Simulation summary

| Crystal | Space group | Functional | Calculated band gap [eV] | experimental value |
|---|---|---|---|---|
| LaY6MoSi8O28 | #1 | r2SCAN meta-GGA | 2.76 | - |
| Ru2Ge3 | #116 | HSE06 hybrid DFT | 0.78 | band gap = 0.34 eV (high-temperature, thermal gap) |
| NaCa3CoO6 | #167 | HSE06 hybrid DFT | 1.85 | - |
| Be4ZrN4 | P2/c | HSE06 hybrid DFT | 3.01 | - |
| Zn14AuHf13O42 | #1 | HSE06 hybrid DFT | 2.05 | - |
| ZnGeF6 | #148 | HSE06 hybrid DFT | 7.27 | - |
| AlNb2N3 | P63/mmc | HSE06 hybrid DFT | 0.00 | - |
| K5Mo4SbO16 | #2 | r2SCAN meta-GGA | 3.61 | - |